Calculated properties

formula; space group; functional; result; experiment
monoclinic Y7FeAl24O48; #5; r²SCAN; "theoretical density 4.10 g cm⁻³; energy above the convex hull of competing phases 59 meV per atom; cohesion energy 6.56 eV per atom"; -
tetragonal Sc3Mg4Al; #99; r²SCAN; "theoretical density 2.45 g cm⁻³; energy above the convex hull of competing phases 30 meV per atom; cohesion energy 2.95 eV per atom; density of states at the Fermi energy 0.59 per eV per atom"; -
monoclinic Ba2SiTe2S2; #11; r2SCAN+rVV10; "theoretical density 4.70 g cm⁻³; energy above the convex hull of competing phases -33 meV per atom; cohesion energy 4.55 eV per atom"; -
Ag2Se; Pnma; r2SCAN+rVV10; "theoretical density 8.16 g cm⁻³; energy above the convex hull of competing phases 12 meV per atom; cohesion energy 3.11 eV per atom"; "Ag2Se (P212121): cohesive energy 2.91 eV per atom (heats of formation); Ag2Se (α, orthorhombic, P212121): density 8.25 g/cm³ (pycnometric)"